{"formula": "orthorhombic ZrPdSn", "sg": "Pnma", "xc": "DFT-r2SCAN", "occupation n_4d per Zr atom": 3.0, "occupied Zr 4d band centre relative to EF [eV]": -2.06, "occupation n_4d per Pd atom": 9.3, "occupied Pd 4d band centre relative to EF [eV]": -3.53, "occupation n_5s per Sn atom": 1.3, "occupied Sn 5s band centre relative to EF [eV]": -8.17}
{"formula": "triclinic C₁₂H₄₂Cl₁₄N₆Pb", "sg": "P1̄", "xc": "r2SCAN+rVV10", "occupation n_6p per Pb atom": 1.0, "DOS-weighted average of E − E_VBM over occupied Pb 6p states [eV]": -2.40, "occupation n_2p per C atom": 2.9, "DOS-weighted average of E − E_VBM over occupied C 2p states [eV]": -5.71, "occupation n_3p per Cl atom": 5.4, "DOS-weighted average of E − E_VBM over occupied Cl 3p states [eV]": -1.87}
{"formula": "trigonal CsScPuBr₆", "sg": "P312", "xc": "r2SCAN+U", "occupation n_5p per Cs atom": 6.0, "DOS-weighted average of E − E_VBM over occupied Cs 5p states [eV]": -10.04, "occupation n_3d per Sc atom": 1.6, "occupation n_6d per Pu atom": 1.5, "occupation n_5f per Pu atom": 5.7, "DOS-weighted average of E − E_VBM over occupied Pu 5f states [eV]": -0.97}
{"formula": "La3Pt8Ge3", "sg": "C2/m", "xc": "DFT-r2SCAN", "occupation n_4s per Ge atom": 1.4, "occupied Ge 4s band centre relative to EF [eV]": -9.42, "occupation n_4p per Ge atom": 2.8, "occupied Ge 4p band centre relative to EF [eV]": -4.19}
{"formula": "orthorhombic Ca₂Rh₃Bi₄", "sg": "Fmmm", "xc": "DFT-r2SCAN", "occupation n_4d per Rh atom": 8.5, "occupied Rh 4d band centre relative to EF [eV]": -2.41, "occupation n_6s per Bi atom": 1.8, "occupied Bi 6s band centre relative to EF [eV]": -11.27, "occupation n_6p per Bi atom": 3.5, "occupied Bi 6p band centre relative to EF [eV]": -3.20}
{"formula": "Ag3NSeO3", "sg": "R3c", "xc": "DFT-r2SCAN", "occupation n_2p per O atom": 4.9, "DOS-weighted average of E − E_VBM over occupied O 2p states [eV]": -4.29}
{"formula": "C7H14Cl2O3", "sg": "Pmn21", "xc": "r2SCAN+rVV10", "occupation n_2p per C atom": 2.7, "DOS-weighted average of E − E_VBM over occupied C 2p states [eV]": -4.58, "occupation n_1s per H atom": 0.7, "DOS-weighted average of E − E_VBM over occupied H 1s states [eV]": -4.60, "occupation n_2p per O atom": 4.5, "DOS-weighted average of E − E_VBM over occupied O 2p states [eV]": -3.17}
{"formula": "orthorhombic SrAuAl₂", "sg": "Cmcm", "xc": "DFT-r2SCAN", "occupation n_5d per Au atom": 9.6, "occupied Au 5d band centre relative to EF [eV]": -5.24, "occupation n_3p per Al atom": 2.5, "occupied Al 3p band centre relative to EF [eV]": -2.46}
{"formula": "tetragonal LaPdGaGe₂", "sg": "I4̄m2", "xc": "DFT-r2SCAN", "occupation n_4p per Ge atom": 2.8, "occupied Ge 4p band centre relative to EF [eV]": -3.84}
{"formula": "Rb2B10O14(OH)4·H2O", "sg": "P-1", "xc": "DFT-r2SCAN", "occupation n_4p per Rb atom": 6.0, "DOS-weighted average of E − E_VBM over occupied Rb 4p states [eV]": -7.74, "occupation n_1s per H atom": 0.4, "DOS-weighted average of E − E_VBM over occupied H 1s states [eV]": -6.20, "occupation n_2p per B atom": 1.1, "DOS-weighted average of E − E_VBM over occupied B 2p states [eV]": -4.63}
{"formula": "cubic Cu₆TiGeSe₈", "sg": "F4̄3m", "xc": "DFT-r2SCAN", "occupation n_3d per Cu atom": 9.7, "occupied Cu 3d band centre relative to EF [eV]": -2.19, "occupation n_3d per Ti atom": 2.6, "occupied Ti 3d band centre relative to EF [eV]": -2.23, "occupation n_4s per Ge atom": 1.4, "occupied Ge 4s band centre relative to EF [eV]": -9.66}
{"formula": "monoclinic Rb₂PbThSe₄", "sg": "P2/m", "xc": "r2SCAN+rVV10", "occupation n_5f per Th atom": 0.6, "DOS-weighted average of E − E_VBM over occupied Th 5f states [eV]": -1.25, "occupation n_4p per Se atom": 4.8, "DOS-weighted average of E − E_VBM over occupied Se 4p states [eV]": -1.74}